{"formula": "Li9Al13Cr6O30", "sg": "P2/m, no. 10", "xc": "r2SCAN+U", "max. atomic moment [μB]": 2.81, "μ_0M_s [T]": 0.00, "min(E_non-FM) − E_FM [meV per magnetic atom]": -382}
{"formula": "ScIr5SnB3", "sg": "Pmc21, no. 26", "xc": "DFT (r2SCAN)", "bulk elastic modulus [GPa]": 247}
{"formula": "Bi2ZnZrO6", "sg": "Pc, no. 7", "xc": "r2SCAN+rVV10", "ΔE_f [eV atom⁻¹]": -2.10}
{"formula": "Ga2Ge3N4", "sg": "P1, no. 1", "xc": "DFT (r2SCAN)", "ΔE_f [eV atom⁻¹]": -0.29}
{"formula": "TlPb2BiO4", "sg": "Pmn21, no. 31", "case": "carriers: holes", "xc": "hybrid DFT (HSE06)", "smallest eigenvalue of the HSE06 hole effective mass tensor [m_e]": 2.06, "largest principal hole effective mass (HSE06) [m_e]": 4.41, "assured hole DOS mass m_dh calculated with the HSE06 hybrid functional [m_e]": 5.60, "valence-band N_v*K* at the HSE06 level": 3.3, "assured N_v*K* for holes (HSE06)": 3.3, "HSE06 minimum direct VB1–VB2 splitting near the VBM [eV]": 0.03}
{"formula": "ZnCo4Fe6GeO16", "sg": "Cm, no. 8", "xc": "DFT (r2SCAN)", "crystal density [g/cm3]": 5.44, "formation energy with respect to competing phases [meV/atom]": 42, "cohesive energy per atom [eV atom⁻¹]": 5.01, "Fermi-level density of states [per eV per atom]": 0.15}
{"formula": "FeAuSi2", "sg": "P4/mmm, no. 123", "xc": "DFT (r2SCAN)", "magnetization M [μB/atom]": 0.03}
{"formula": "Ba2ZnO3", "sg": "C2/c, no. 15", "xc": "DFT (r2SCAN)", "ΔE_f [eV atom⁻¹]": -2.46}